DFT results

An ordered monolayer of the sulfonic acid C18H38O3S (R-SO3H → RSO3* + ½ H2, R = octadecyl) on (111) face of bare aluminum (3.63 molecules/nm², 1 per cell) was studied in BEEF-vdW on rev-vdW-DF2 geometries (remark: not checked against measurements), where its bare-substrate work function equals 4.29 eV.

Within optB88-vdW on rev-vdW-DF2 geometries, an ordered monolayer of the amine C18H39N (R-NH2 → RNH2*, R = octadecyl) on adsorbate-free RuAl(110) (3.19 molecules/nm², 2 per cell) (remark: not checked against measurements; r2SCAN+rVV10's magnetism here may be an artefact; noisy by about 0.05 eV) is found to have a bare-substrate work function of 4.92 eV.

An ordered monolayer of the thiol C18H38S (R-SH → RS* + ½ H2, R = octadecyl) on (110) face of bare copper (3.72 molecules/nm², 1 per cell) was studied in r²SCAN+rVV10 on rev-vdW-DF2 geometries (remark: not checked against measurements), where its bare-substrate work function equals 4.55 eV.

Within rev-vdW-DF2, an ordered monolayer of the thiol C6HF5S (R-SH → RS* + ½ H2, R = pentafluorophenyl) on bare Ru(0001) (3.17 molecules per nm², 2 per cell) (remark: not checked against measurements) is found to have a bare-substrate work function of 5.35 eV.